Computed values

- HfZrSnSe6 in P3m1: GGA-PBEsol formation energy -0.8 eV/atom
- HfS5 in Cmcm: rev-vdW-DF2 formation energy -0.8 eV/atom
- CaP2O4 in I4/mmm: SCAN formation energy -1.8 eV/atom
- MgTaPtAu in P4mm: HSE (remark: doubtful: it includes the strain energy of another functional's geometry) formation energy -0.5 eV/atom